formula & case & functional & remark & base-10 logarithm of the dilute-gas permeability P in mol/(m s Pa) at 25 °C, median across 5 cells & base-10 logarithm of the dilute-gas permeability P in mol/(m s Pa) at 200 °C, median across 5 cells & base-10 logarithm of the dilute-gas permeability P in mol/(m s Pa) at 400 °C, median across 5 cells & base-10 logarithm of the dilute-gas permeability P in mol/(m s Pa) at 900 °C, median across 5 cells \\
\hline
amorphous CaMgSi2O6 & one He atom & transition-state theory on rev-vdW-DF2 on r2SCAN+rVV10 geometries & not checked against measurements; a learned potential made the glass; uncertain by an order of magnitude or more; a real film may be far more permeable; in some cells what the saddle joins is unconfirmed, or the barrier is only a lower bound for its path & -28.9 & -23.2 & -20.3 & -17.3 \\